rutile (titanium(IV) oxide), Mn<sub>Ti</sub>, charge -1, spin 2, about D2h symmetry, nucleus: Ti with 6 O at 1.89 to 2.00 Å, 2.9 Å from the atom with the most spin, mean of 2 alike / r²SCAN on HSE06 geometries (remark: hardly checked against measurements for such a metal; in a test radical the isotropic part was over 25% off the all-electron value) / ⁴⁷Ti isotropic hyperfine coupling constant: -1.31 MHz / ⁴⁷Ti anisotropic hyperfine coupling b (A∥ = a + 2b): -0.17 MHz
β-gallium sesquioxide (No. 12), Pb<sub>Ga</sub>, charge 0, spin 1/2, on the Ga site with 6 O at a mean 2.00 Å, about Cs symmetry, nucleus: Pb with 6 O at 2.19 to 2.35 Å, part of the defect and with the most spin / DD-PBE0 on HSE06 geometries (remark: this charge is never the stable one) / net spin within the atom's Voronoi cell: 0.301 electrons
pristine Ru(0001) slab, band of the antisymmetric C-H stretch of CH3 bonded to N (2 modes per cell) at the reacting site after the step NMe2* → NMe* + CH3* (earlier: NMe2 is adsorbed alone), 1.0 nm² cell / PBEsol (remark: such values missed their lab check in r2SCAN+rVV10; the product may have lower forms) / harmonic freq. (intensity-weighted avg.): 2999 cm-1
wurtzite gallium mononitride, nearest-neighbor Ca<sub>Ga</sub>–Cd<sub>Ga</sub> pair, net spin 1 μB at charge -1 and 0 μB at charge -2, in a metastable form at charge -2 / HSE06 (remark: the pair isn't bound at some charges; such barriers missed their lab check, and real ones can be far lower) / classical electron-capture energy barrier from the crossing of the configuration-coordinate curves, initial charge -1: 0.72 eV / Marcus-theory energy barrier to electron capture, initial charge -1: 0.86 eV / E<sub>b</sub> (Marcus), hole capture, q = -2: 0.31 eV